Computed values

When Fe solute in Pd2Si (palladium silicide) [P-62m, #189] (chemical potentials bounded by the elemental phases or spontaneous vacancy formation, competing compounds not considered) is calculated with PBEsol on r2SCAN geometries (remark: the same calculation in r2SCAN missed its lab check; this route is in doubt), the equilibrium activation energy of diffusion by Pd vacancies, from its most stable site (Pd-rich) is 3.95 eV and the equilibrium activation energy of diffusion by Pd vacancies, from its most stable site (Si-rich) is 1.58 eV.